Calculated properties

compound	space group	system	method	remark	result	experiment
GaCd2CuS4	Pmn2_1, no. 31	keeping the CuCd2GaSe4 lattice	GW (G₀W₀@r²SCAN)	doubtful	extinction coefficient at 589 nm 0.242	-
ordered Cd0.8Zn0.2S	I-4m2, no. 119	-0.8% biaxial strain parallel to (001)	HSE06 hybrid DFT	doubtful	extinction coefficient at 589 nm 0.001	-
PbS	Cmcm	at 2 GPa	r²SCAN+rVV10	doubtful	extinction coefficient at 589 nm 0.719	-
NiCuRh8	P4/mmm, no. 123	at p = 16 GPa	r2SCAN meta-GGA	doubtful: two programs disagree under PBEsol	extinction coefficient at 589 nm 6.080	-
IrV5	Cmmm, no. 65	-	DFT (PBEsol)	doubtful: two programs disagree under PBEsol	extinction coefficient at 589 nm 4.026; extinction coefficient at 193 nm 2.583	-
MgHf3C	Pm-3m	-	DFT (PBEsol)	doubtful: two programs disagree under PBEsol	extinction coefficient at 589 nm 1.979; refractive index at 193 nm 2.211	-
Zn17Y2	R-3m, no. 166	+2.4% biaxial strain parallel to (0001)	r2SCAN meta-GGA	doubtful	extinction coefficient at 589 nm 4.319	-
Ir8Ni	I4/mmm	-	r2SCAN meta-GGA	doubtful: two programs disagree under PBEsol	extinction coefficient at 589 nm 5.748; extinction coefficient at 193 nm 2.019	-
W2Si	P-31m	-	DFT (PBEsol)	doubtful: two programs disagree under PBEsol	extinction coefficient at 589 nm 2.533	-
Bi2SrO6	P-31m, no. 162	+3% uniaxial strain parallel to [11-20]	r2SCAN meta-GGA	doubtful: two programs disagree under PBEsol	extinction coefficient at 589 nm 0.113	-
CdAu2SiS3Se	Cm, no. 8	-	r2SCAN meta-GGA	doubtful: two programs disagree under PBEsol	extinction coefficient at 589 nm 0.189	-
ordered In0.25Ga0.75P0.25Sb0.75	Amm2, no. 38	-	rSCAN	doubtful	extinction coefficient at 589 nm 1.166	-
IrCo3Ti4As4	P-43m, no. 215	-	HSE06 hybrid DFT	doubtful: two programs disagree under PBEsol	extinction coefficient at 589 nm 0.014	-
ordered Tl2Cd0.5Hg0.5SiSe4	P-42m, no. 111	-	HSE06 hybrid DFT	doubtful	extinction coefficient at 589 nm 0.150	-
CO2	R-3m	at 1 GPa	DD-PBE0	-	extinction coefficient at 589 nm 0.000; extinction coefficient at 193 nm 0.000	-
Sb4Se2S3	C2/c, no. 15	-	HSEsol	doubtful	extinction coefficient at 589 nm 0.688	-
Ag2Bi2ZrO4Se2	I4/mmm	+1.5% biaxial strain in the (001) plane, other dimensions held	HSE06 hybrid DFT	doubtful	extinction coefficient at 589 nm 0.291	-
ordered In0.8Al0.2P0.8Sb0.2	Imm2, no. 44	at p = 1 GPa	r2SCAN meta-GGA	doubtful	extinction coefficient at 589 nm 0.311	-
Ga2Hf6C	P4/mmm, no. 123	-	r2SCAN meta-GGA	doubtful: two programs disagree under PBEsol	extinction coefficient at 589 nm 2.635	-
ordered Sr2AlGeAs0.5P0.5	Pm, no. 6	-	DFT (PBEsol)	doubtful	extinction coefficient at 589 nm 2.260	-
YLuN2	P-3m1	at 12 GPa	DFT (PBEsol)	doubtful	extinction coefficient at 589 nm 1.160	-
B3 ZnO	-	[110]–[001] shear strain: +2.25%	DD-RSH-CAM	-	extinction coefficient at 589 nm 0.000; refractive index at 193 nm 1.879; extinction coefficient at 193 nm 0.426	unstrained ZnO (wurtzite, P63mc): refractive index 2.029 (one of two listed values)
PtMo3B4	Pmmm, no. 47	+1.5% uniaxial strain parallel to [100]	r2SCAN meta-GGA	doubtful: two programs disagree under PBEsol	extinction coefficient at 589 nm 3.790; extinction coefficient at 193 nm 2.320	-
Hg3BeS4	P-43m, no. 215	at p = 1 GPa	HSE06 hybrid DFT	doubtful: the k-mesh, or the interpolation on it, may be too coarse	extinction coefficient at 589 nm 0.197	-